α-cristobalite SiO₂(101) with a single-silanol density of 4.9 nm⁻², reaction O-SiH2(NEt2)* + NH2 → O-SiH(NEt2)* + NH3 (hydrogen abstraction by a radical; following O-H* + SiH2(NEt2)2 → O-SiH2(NEt2)* + HNEt2; the grafted Si is bonded to one O of the surface), computational cell spanning 1.63 nm^2 by transition-state theory on HSE06-D3(BJ)//r²SCAN+rVV10 with a ωB97M-V cluster correction (remark: not checked against measurements; depends by tenths of an eV on whether the radical is hydrogen-bonded; depends on whether the radical takes a hydrogen bond) => log10 of the rate of crossing the barrier in s⁻¹ (from the gas at 1 Torr, per free site, 100 °C) 3.3, log10 of the rate of crossing the barrier in s⁻¹ (from the gas at 1 Torr, per free site, 200 °C) 3.0, log10 of the rate of crossing the barrier in s⁻¹ (from the gas at 1 Torr, per free site, 300 °C) 2.9, log10 of the rate of crossing the barrier in s⁻¹ (from the gas at 1 Torr, per free site, 400 °C) 2.8, log10 of the rate constant of crossing the barrier in s⁻¹ (from the adsorbed state, 100 °C) 9.1, log10 of the rate constant of crossing the barrier in s⁻¹ (from the adsorbed state, 200 °C) 9.7
clean 2×1-reconstructed Si(001) surface containing rebonded SB steps, reaction GeH4(g) → GeH3* + H* (dissociative adsorption) at two neighbouring rebonded atoms at a step's foot (bare Si and bare Si), 4.73 nm² simulation cell by transition-state theory on RPBE//r²SCAN+rVV10 (remark: r2SCAN+rVV10 missed its lab check on barriers; the steps were kept buckled, though a level form with spins is lower in some methods) => log10 of the rate of crossing the barrier in s⁻¹ (from the gas at 1 Torr, per free site, 400 °C) 1.8, log10 of the rate of crossing the barrier in s⁻¹ (from the gas at 1 Torr, per free site, 600 °C) 2.0, log10 of the rate of crossing the barrier in s⁻¹ (from the gas at 1 Torr, per free site, 800 °C) 2.2, log10 of the rate of crossing the barrier in s⁻¹ (from the gas at 1 Torr, per free site, 1000 °C) 2.4